DFT results

| compound | space group | method | heat of formation [eV per atom] |
|---|---|---|---|
| WMoRu3Ir3 | Amm2, no. 38 | r2SCAN meta-GGA | -0.3 |